First-principles data

Ti4SiB7 [Pmmm] | r²SCAN | calculated density: 4.46 g/cm^3 | energy relative to competing phases: 34 meV atom⁻¹ | E_coh: 6.57 eV/atom | electronic DOS g(EF): 0.15 per eV per atom
NiMoO₄ [R3̄, rhombohedral] | r²SCAN+U+rVV10 | calculated density: 4.58 g/cm^3
LiSrYMg₃N₄ [P2₁/m, monoclinic] | r²SCAN | calculated density: 3.92 g/cm^3 | energy relative to competing phases: 37 meV atom⁻¹ | E_coh: 4.20 eV/atom
AlPO4 [Cmcm] | r²SCAN | calculated density: 3.49 g/cm^3 | energy relative to competing phases: 55 meV atom⁻¹ | E_coh: 5.86 eV/atom; vs observed: AlPO4 (trigonal, P3121): density = 2.56 g/cm³ (single crystal, 298 K)
Na₆O₂IBr [Fm3̄m, cubic] | r²SCAN+rVV10 | calculated density: 3.28 g/cm^3 | energy relative to competing phases: 4 meV atom⁻¹ | E_coh: 3.05 eV/atom
Sr₁₆PtTe₁₅O₆₄ [P2, monoclinic] | r²SCAN | calculated density: 5.10 g/cm^3 | energy relative to competing phases: 14 meV atom⁻¹ | E_coh: 4.53 eV/atom
ScTiN [F4̄3m, cubic] | r²SCAN | calculated density: 4.16 g/cm^3 | energy relative to competing phases: 97 meV atom⁻¹ | E_coh: 5.87 eV/atom | electronic DOS g(EF): 0.37 per eV per atom
NaNi₂O₄ [R3̄m, rhombohedral] | r²SCAN+U | calculated density: 4.43 g/cm^3
Os₃As₂S₄ [P2₁/c, monoclinic] | r²SCAN | calculated density: 9.83 g/cm^3 | energy relative to competing phases: 103 meV atom⁻¹ | E_coh: 5.01 eV/atom
Ag₂In₂TeSe₃ [C2, monoclinic] | r²SCAN+rVV10 | calculated density: 5.79 g/cm^3 | energy relative to competing phases: 6 meV atom⁻¹ | E_coh: 3.21 eV/atom
KLiO [P4/nmm, tetragonal] | r²SCAN | calculated density: 2.65 g/cm^3 | energy relative to competing phases: 18 meV atom⁻¹ | E_coh: 3.31 eV/atom
Mn₂AlSi₂ [C2/m, monoclinic] | r²SCAN | calculated density: 4.45 g/cm^3 | energy relative to competing phases: 161 meV atom⁻¹ | E_coh: 4.04 eV/atom | electronic DOS g(EF): 0.32 per eV per atom
Ca₇Mg₂Sb₂Te₆ [P3̄m1, trigonal] | r²SCAN+rVV10 | calculated density: 4.19 g/cm^3 | energy relative to competing phases: 39 meV atom⁻¹ | E_coh: 3.92 eV/atom
Bi₁₆Te₂₃ [P3̄m1, trigonal] | r²SCAN+rVV10 | calculated density: 7.66 g/cm^3 | energy relative to competing phases: 30 meV atom⁻¹ | E_coh: 2.76 eV/atom | electronic DOS g(EF): 0.25 per eV per atom
CaIrIn₂ [Pnma, orthorhombic] | r²SCAN | calculated density: 8.55 g/cm^3 | energy relative to competing phases: -43 meV atom⁻¹ | E_coh: 4.06 eV/atom | electronic DOS g(EF): 0.28 per eV per atom
AgCuAl2Se4 [I-42m] | r²SCAN | calculated density: 4.88 g/cm^3 | energy relative to competing phases: 34 meV atom⁻¹ | E_coh: 3.72 eV/atom
KCaNi₄P₄ [P4/mmm, tetragonal] | r²SCAN | calculated density: 4.45 g/cm^3 | energy relative to competing phases: 46 meV atom⁻¹ | E_coh: 4.23 eV/atom | electronic DOS g(EF): 0.57 per eV per atom
KReN₂ [P6₃/mmc, hexagonal] | r²SCAN | calculated density: 8.81 g/cm^3 | energy relative to competing phases: 73 meV atom⁻¹ | E_coh: 4.76 eV/atom
Al₇O₉N [C2/m, monoclinic] | r²SCAN | calculated density: 3.44 g/cm^3 | energy relative to competing phases: 37 meV atom⁻¹ | E_coh: 6.34 eV/atom
MnHAsO₃ [P3̄1m, trigonal] | r²SCAN+U+rVV10 | calculated density: 3.42 g/cm^3 | energy relative to competing phases: 9 meV atom⁻¹
CuFeS₂ [I4̄2d, tetragonal] | r²SCAN | calculated density: 4.24 g/cm^3 | energy relative to competing phases: -40 meV atom⁻¹ | E_coh: 4.15 eV/atom; vs observed: density = 4.18 g/cm³ (chalcopyrite, X-ray density)
Pt2B [P-3m1] | r²SCAN+rVV10 | calculated density: 17.02 g/cm^3 | energy relative to competing phases: 102 meV atom⁻¹ | E_coh: 6.35 eV/atom | electronic DOS g(EF): 0.30 per eV per atom
YB3O6 [Pbcn] | r²SCAN | calculated density: 3.71 g/cm^3 | energy relative to competing phases: -1 meV atom⁻¹ | E_coh: 6.94 eV/atom
LiZn₂AlTe₄ [I4̄2m, tetragonal] | r²SCAN | calculated density: 4.80 g/cm^3 | energy relative to competing phases: 8 meV atom⁻¹ | E_coh: 2.85 eV/atom
Ra₃Mo₂O₉ [R3̄c, rhombohedral] | r²SCAN+U | calculated density: 7.67 g/cm^3 | energy relative to competing phases: -38 meV atom⁻¹
Zn₂₀BeS₂₀ [P1, triclinic] | r²SCAN | calculated density: 4.06 g/cm^3 | energy relative to competing phases: 50 meV atom⁻¹ | E_coh: 3.17 eV/atom
YPdAl [Pnma, orthorhombic] | r²SCAN | calculated density: 6.21 g/cm^3 | energy relative to competing phases: -48 meV atom⁻¹ | E_coh: 4.85 eV/atom | electronic DOS g(EF): 0.44 per eV per atom
La₄PbSnNF [Pmn2₁, orthorhombic] | r²SCAN | calculated density: 6.51 g/cm^3 | E_coh: 5.01 eV/atom | electronic DOS g(EF): 0.185 per eV per atom
YCuSeS [Pnma] | r²SCAN | calculated density: 4.94 g/cm^3 | E_coh: 4.89 eV/atom
Sc₃Sb₃N₂ [P3̄m1, trigonal] | r²SCAN | calculated density: 5.89 g/cm^3 | E_coh: 4.86 eV/atom | electronic DOS g(EF): 0.222 per eV per atom
NbB₂ [P3̄m1, trigonal] | GGA-PBEsol | calculated density: 6.49 g/cm^3 | energy relative to competing phases: 268 meV atom⁻¹ | electronic DOS g(EF): 0.36 per eV per atom; vs observed: NbB2 (hexagonal, P6/mmm): density = 6.97 g/cm³
CrRh₂Ir₄ [C2/m, monoclinic] | r²SCAN | calculated density: 17.56 g/cm^3 | E_coh: 6.22 eV/atom | electronic DOS g(EF): 0.901 per eV per atom